With PBEsol, we obtain for TiAl [P-3m1, trigonal] (remark: without LO-TO splitting) an ω_max(Γ) of 348 cm⁻¹.
Calculations on TaMo5Pt2 [P-4m2, tetragonal] with PET-OMat-S (machine-learned potential) (remark: without LO-TO splitting) yield an ω_max(Γ) of 268 cm⁻¹.